crystal; symmetry; system; method; remark; result
InSc2N3; P-3m1, no. 164; (0001) in-plane biaxial strain of +1.6%, no out-of-plane cell relaxation; SevenNet-0 (machine-learned potential); -; "total energy per atom referenced to zero strain 7.936 meV atom⁻¹; average of the two in-plane principal stresses (tension taken as positive) 6.527 GPa"
Cd2HgS2Se; Imm2, no. 44; -; HSE06@PBE; -; calculated smallest direct gap 1.132 eV
Co3Pt2Ni3; P-4m2, no. 115; -; DFT-LDA; -; net spin moment 0.89 μB per atom
SnSi5Ge6; P-4m2, no. 115; -; PET-OMAD-S (machine-learned potential); -; "G_VRH 38.44 GPa; E_VRH 97.55 GPa; elastic constant C11 130.2 GPa; elastic constant C12 30.62 GPa; elastic constant C13 50.97 GPa; elastic constant C33 107.5 GPa"
ZnGeN2; P3m1, no. 156; -; PET-OMAD-S (machine-learned potential); -; ΔE_f -0.15 eV atom⁻¹
Ba3NiP2O; P4/mmm; -; PET-OMat-S (machine-learned potential); without LO-TO splitting; ω_max(Γ) 464 cm⁻¹
Nb3TaCN2; I4mm, no. 107; pressurized to 6 GPa; SCAN; -; N(E) within ~0.2 eV of E_F 0.403 states/eV per atom
Ba3ZrHf2O9; P4/mmm, no. 123; [001] axis strained uniaxially by +1.5%; revPBE; -; electron effective mass 0.49 mₑ